compound  system  theory  remark  ¹⁷O quadrupolar coupling constant C_Q [MHz]
amorphous InGaZnO4 (cooled at 270 K/ps)  O atom (bonded to 1 Ga and 1 Zn; to 1 In, 1 Ga and 1 Zn without the defect; 1.47 Å from the defect) at interstitial H (charge -1; as a hydroxyl; nearest metals Ga at 2.2 Å, In at 2.6 Å, In at 2.6 Å, Zn at 2.9 Å and In at 3.4 Å)  HSE06 on r²SCAN geometries  such values missed their lab check; a learned potential made the glass; it may ionize in a larger cell; metals trap two of the electrons, and in HSE06 such forms are almost never as stable as charge +1  4.15